HSE06 gives Y4Zn4AlPb [P4/m, #83] (remark: doubtful: it includes the strain energy of another functional's geometry) an Y2Zn2Pb–Y2Zn2Al mixing energy (P4/mbm endmembers as reference) of -15.33 meV atom⁻¹.